Simulation summary

low-density a-InGaZnO$_4$ (ρ = 5.53 g/cm³), O atom (bonded to 1 In and 2 Ga; 2.57 Å from the defect) at interstitial H (charge -1; as a hydroxyl; nearest metals Ga at 2.4 Å, In at 2.6 Å, In at 2.7 Å, Ga at 2.7 Å and Ga at 2.9 Å) / LAK on r2SCAN geometries (remark: such values missed their lab check; a learned potential made the glass; metals trap two of the electrons, and in HSE06 such forms are almost never as stable as charge +1) / quadrupole coupling C_Q of ¹⁷O 4.63 MHz
amorphous In-Ga-Zn-O (In:Ga:Zn = 2:1:2), O atom (neighbours Zn at 1.99 Å (which has 4 O), In at 2.05 Å (4 O), In at 2.12 Å (5 O), Zn at 2.12 Å (4 O); 3.0 Å from the defect) at an O vacancy (charge 0; the missing O was bonded to 1 In, 1 Ga and 1 Zn; nearest metals Ga at 1.6 Å, Zn at 1.6 Å, In at 2.0 Å, In at 3.5 Å and Ga at 3.6 Å) / r2SCAN (remark: such values missed their lab check; a learned potential made the glass) / quadrupole coupling C_Q of ¹⁷O 3.45 MHz / field-gradient asymmetry η 0.23
β-Si3N4(0001) with 6.0 OH and 6.0 NH per nm², (2,4-dimethylpentadienyl)(ethylcyclopentadienyl)ruthenium adsorbed, 1.50 nm² cell / transition-state theory on rev-vdW-DF2//r2SCAN+rVV10 (remark: not checked against measurements; the slab has a lower form) / Arrhenius activation energy of molecular desorption (250 °C) 0.75 eV / log10 of the rate constant of molecular desorption in s⁻¹ (150 °C) 9.1 / log10 of the rate constant of molecular desorption in s⁻¹ (250 °C) 10.8 / log10 of the rate constant of molecular desorption in s⁻¹ (350 °C) 11.9 / log10 of the rate constant of molecular desorption in s⁻¹ (450 °C) 12.7
amorphous SiO$_2$ (densified), one He atom, at one cell's bottleneck, in a ring of 8 Si and 8 O atoms, centred 1.93 Å from the nearest atom of the undisturbed glass, closest contact He to O 2.23 Å / transition-state theory on r2SCAN+rVV10 (remark: not checked against measurements; the glass is a bond-switching model; uncertain by an order of magnitude or more; a real film may be far more permeable) / log10 of the permeability in mol/(m s Pa) (that cell's, dilute gas, 25 °C) -21.6 / log10 of the permeability in mol/(m s Pa) (that cell's, dilute gas, 200 °C) -18.5 / log10 of the permeability in mol/(m s Pa) (that cell's, dilute gas, 400 °C) -16.9 / log10 of the permeability in mol/(m s Pa) (that cell's, dilute gas, 900 °C) -15.2